Rb3AuSe2 (space group R-3c), (01-12) surface; r2SCAN+rVV10; surface formation energy: 0.32 J/m²
Tl3PmCl6 (space group P21/c), (111) surface; r2SCAN+rVV10; surface formation energy: 0.26 J/m²
Mg5InAl9Te20 (space group I-4), (120) surface; r2SCAN+rVV10; surface formation energy: 0.57 J/m²
BaHgTe2 (space group P21/c), (100) surface; r2SCAN+rVV10; surface formation energy: 0.39 J/m²
LuScSb2 (space group P4/mmm), (001) surface; r2SCAN+rVV10; surface formation energy: 0.77 J/m²
scandium hafnium boride (Sc5Hf2B13) (space group Pm, no. 6), (100) surface; r²SCAN; surface formation energy: 2.56 J/m²
copper gallium oxide (Cu2GaO4) (space group I41/amd, no. 141), (102) surface; r²SCAN; surface formation energy: 1.25 J/m²
strontium metatantalate (120) (space group P4/m, no. 83); r²SCAN (remark: may be polar); surface formation energy: 1.35 J/m²